1. KSr2ScSe4 (space group P2/c, no. 13): DFT (r2SCAN) energy of formation -2.05 eV per atom
2. KCr5S8 (space group C2/m, no. 12): DFT (r2SCAN) density 3.55 g/cm³, energy above competing phases -13 meV/atom, cohesive energy 4.14 eV/atom
3. AgCoF3 (space group R-3, no. 148): r2SCAN+U density 5.35 g/cm³, energy above competing phases 40 meV/atom
4. NiCoO3 (space group R3, no. 146): hybrid DFT (HSE06) computed least direct gap 2.31 eV, density 6.36 g/cm³